r²SCAN predicts that a neutral Ir vacancy in IrSb (P63/mmc) (Ir-rich) has a defect formation energy (no ionic relaxation) of 0.10 eV and a change in total magnetic moment of 0.0 μ_B. r2SCAN+rVV10 predicts that the (001) surface of NpI3 (Cmcm) (ending in I over NpI, I and I) has an average surface stress (f_xx + f_yy)/2 (positive in tension) of 0.5 N/m. r2SCAN+rVV10 gives the (10-11) surface of Bi8Se3 (R-3m) (outermost layer Se, subsurface Bi, Bi and Bi) an E_surf of 0.61 J m⁻². r²SCAN gives the (001) surface of epsilon1-copper germanide (Pmmn) (outermost layer CuGe, subsurface 2 Cu) a vacuum work function of 4.62 eV. As measured, Cu3Ge (ε1 (orthorhombic), Pmmn) has a work function of 4.47 eV (film, epitaxial on c-plane sapphire, twinned, average over surface, KPFM). HSE06 gives the (01-12) surface of barium manganate(V) (R-3m) (outermost layer O, subsurface Ba, from the bulk band edges) an ionization potential (IP) of 5.72 eV. r²SCAN predicts that the (100) surface of Ca2Fe2Ge2C (C2/m) (ending in half a plane of C over Ca) has a vacuum work function of 2.87 eV. r²SCAN gives the (101) surface of CsReO4 (Pnma) (ending in O over O, Re, O, ReO2, 2 O and Cs, from the bulk band edges) an ionization potential (IP) of 8.90 eV. r²SCAN gives the (10-1) surface of ErO(OH) (P21/m) (ending in H over O) an E_surf of 0.77 J m⁻².